DFT results

OFR2 predicts that In6Ga2Bi in C2/m (remark: doubtful: it includes the strain energy of another functional's geometry) has an E_form of 0.07 eV per atom.
HSE12 predicts that a slab cut parallel to the (111) plane of Fr2PtI6 (about 13 Å thick (on the ordered crystal's own axes)) has a calculated energy band gap of 1.83 eV.